## monoclinic Be1 In1 K1 S4 Si1 [C2]
r²SCAN results
net magnetic moment: 0.00 μB per atom

## In2Ge2O7 [Fd-3m], (110) surface
r²SCAN results
surface energy: 1.31 J/m²

## orthorhombic Al1 B1 Mn1 O4 [Pnma], temperature: 300
Boltzmann equation in r2SCAN+U results
mean width of the phonons, as a share of their frequency, at 300 K by the Boltzmann equation in r2SCAN+U: 1.56 %
share of the lattice thermal conductivity that is tunnelling between modes at 300 K by the Boltzmann equation in r2SCAN+U: 5.54 %

## NiBeSi [Pnma]
GGA-PBEsol results
density: 5.21 g/cm³
energy above competing phases: 62 meV/atom
states at Fermi level: 0.16 per eV per atom